r²SCAN predicts that Sr6Pd2Zn (space group P-31m) has a 4d orbital population per Pd atom (occupied states) of 9.8, an occupied Pd 4d band centre relative to EF of -2.95 eV, a 3d orbital population per Zn atom (occupied states) of 10 and an occupied Zn 3d band centre relative to EF of -7.42 eV.
r²SCAN predicts that YMg₄Pt (space group Pmma, #51) has an absorption cross section per unit volume of a small sphere in water from 400 to 700 nm of 22 μm²/μm³ and an absorption cross section per unit volume of a small sphere in water from 700 to 1350 nm of 4.4 μm²/μm³.